HSE06-D3(BJ) on r2SCAN+rVV10 geometries run on an antiparallel bilayer of Bi2SeTe2 midway between AbCaB CbAcB and AbCaB AcBaC stacking, sites lettered from the bottom, anions in capitals (remark: not checked against measurements; sensitive to the layer spacing, which this method didn't relax) finished: energy relative to AbCaB CbAcB stacking = 44.44 meV per unit cell